bromine atom bound to the bare molybdenum(110) surface, surface coverage 0.89 /nm²
functional: RPBE
shortest bond from adsorbate Br to surface Mo: 2.68 Å